First-principles data

compound & case & method & total spin-up minus spin-down population of the Fe atoms [electrons] & total spin-up minus spin-down population of the Ga atoms [electrons] & total spin-up minus spin-down population of the N atoms [electrons] & total spin-up minus spin-down population of the P atoms [electrons] \\
\hline
wurtzite GaN & P–Fe complex ($\mathrm{P_{N}}$–$\mathrm{Fe_{Ga}}$), charge state -1, S = 2, approximately Cs symmetry & HSE06 & 3.54 & 0.10 & 0.30 & 0.06 \\